PBEsol on HSE06 geometries gives interstitial Si in diamond cubic Si (Fd-3m) (charge +1, spin 1/2, about C3v symmetry, nucleus: Si with 6 Si at 2.41 to 2.53 Å, part of the defect and with the most spin) (remark: this charge is never the stable one) a net spin on the atom (in its Voronoi cell) of 0.172 electrons.